Formula; Symmetry; System; Theory; Result
Ba2ZrIrO6; Fm-3m, #225; -; DFT-r2SCAN; "G 88.2 GPa; elastic modulus 227 GPa; Poisson coefficient 0.29; crystal density 7.87 g/cm^3; bulk modulus (K) 179 GPa; elastic anisotropy (universal index) 0.12"
Eu2ScSbO6; Fm-3m, #225; Eu-151 Mossbauer data; DFT-r2SCAN; "δIS (Eu, rel. to EuF3) -15.0 mm/s; Mössbauer quadrupole coupling of europium 0.00 mm/s"